First-principles data

S on C's site next to interstitial C in 4H-SiC (space group P63mc) (on the hexagonal site of C, net spin 1 μB at charge +1 and 0 μB at charge 0, in a metastable form at charge +1) was studied in HSE06 (remark: it has rearranged away from the named sites; such values missed their lab check), where its spectral width of the emission at T = 0 K (e⁻ capture, initial q = +1) equals 0.40 eV.
Within HSE06, N_{O}–V_{O} in monoclinic HfO2 (at O sites with 4 Hf neighbors (average 2.20 Å) and 3 Hf neighbors (average 2.08 Å), spin moment 1 μB in the 0 charge state and 0 μB in the -1 charge state, with the -1 charge state in a metastable structure) (remark: the host also self-traps holes; such values missed their lab check) is found to have an emission FWHM at 0 K for hole capture in charge state -1 of 0.48 eV.